Task: estimate the DFT (PBEsol) result for Li3 Mg1 O5 Ta1 (P-1, #2).
Answer: magnetization M 0.00 μB/atom

Task: estimate the r2SCAN meta-GGA result for marcasite-type RuN2.
Answer: magnetization M 0.00 μB/atom

Task: estimate the r2SCAN+rVV10 result for In1 Pd1 Rh1 Zn1 (F-43m, #216).
Answer: magnetization M 0.00 μB/atom

Task: estimate the r2SCAN meta-GGA result for cubic PbTiO3 (Pm-3m, #221).
Answer: magnetization M 0.00 μB/atom